DFT results

At the optB88-vdW//rev-vdW-DF2 level, the reaction CCH2CH2CCCH2CHC* → CCH2CH2CCCHCHC* + H* on Ru(0001) (remark: the same calculation in rev-vdW-DF2 missed its lab check) shows a forward barrier E$_a$,fwd, referenced to the adsorbed reactant of 0.84 eV.